Calculated properties

amorphous indium zinc oxide with an atomic In:Zn ratio of 1:3, Zn atom (neighbours O at 1.95, 1.98, 2.01 and 2.34 Å; nearest metal Zn at 2.79 Å; 2.11 Å from the defect) at an O vacancy (charge +1; the missing O was bonded to 1 In and 3 Zn; nearest metals In at 1.9 Å, Zn at 2.0 Å, Zn at 2.1 Å, Zn at 2.3 Å and Zn at 3.4 Å)
functional: DFT-r2SCAN
remark: not checked against measurements; a learned potential made the glass; it may ionize in a larger cell; the isotropic part lacks core polarization; this form is never the stable one in HSE06
A_iso(⁶⁷Zn): 41.3 MHz
⁶⁷Zn hyperfine principal value (smallest in magnitude): 39.1 MHz
intermediate-magnitude principal value of the ⁶⁷Zn hyperfine tensor: 39.6 MHz
largest-magnitude principal value of the ⁶⁷Zn hyperfine tensor: 45.1 MHz

gas-phase dissociative ionization e⁻ + SiPh(OMe)3 → Si(OMe)3 + Ph⁺ + 2 e⁻
functional: ωB97M-V//ωB97X-D3(BJ)
remark: not checked against measurements
Eth (thermochemical, 0 K): 12.76 eV

Al3Sc (100) in Pm-3m, outer planes as cut: AlSc/Al2/AlSc/Al2 at depths of 0.0/2.0/4.1/6.1 Å
functional: optB88-vdW//rev-vdW-DF2
remark: not checked against measurements
electron work function: 3.9 eV

o-Hf0.75Zr0.25O2 (Pca2₁, polar), no applied stress, one SQS realization with cell contents Hf24Zr8O64
functional: r2SCAN+rVV10
remark: not checked against measurements
one third of the trace of the optical dielectric tensor: 4.82

Al3O3N in the amorphous state, one Ar atom, migration bottleneck of one amorphous cell, 6 Al, 2 N and 4 O in the ring, nearest atom of the unperturbed glass 0.66 Å from the centre, shortest contact Ar···Al = 2.27 Å
functional: r2SCAN on r2SCAN+rVV10 geometries
remark: not checked against measurements; a learned potential made the glass; bonds of the glass change
bottleneck energy of the easiest permeation path through the glass, relative to the permeant in vacuum: 5.88 eV
percolation barrier for diffusion through the glass, measured from the deepest site: 3.35 eV

gaseous SiFI3, name: fluorotriiodosilane
functional: ωB97M-V without VV10//ωB97X-D3(BJ)
dipole moment: 0.91 D

(112)[1-10] symmetric tilt grain boundary in C11b MoSi2
functional: r2SCAN + Landauer transport
remark: this method missed its lab check on pure metals' clean boundaries; sensitive to the cell, as the crystal has few channels; may not be converged
Sharvin-corrected specific resistance: 14.8 fΩ m²
average probability of electron reflection: 65.8 %
area-normalized Landauer conductance: 0.04455 ×10¹⁵ S/m²

C_Si + H near the 4H-SiC/SiO2 interface (polar faces), interface 1 (SiO2 on the silicon face, (0001), of 4H-SiC), 0.8 Å into the 4H-SiC
functional: HISS
remark: one site in one model; includes a wider rearrangement of the stack; its depth differs with its charge; the passivant doesn't stay bonded at the defect; not checked against measurements
energy gain on capture of a free H atom (positive if bound) without change of the charge state +1: 3.85 eV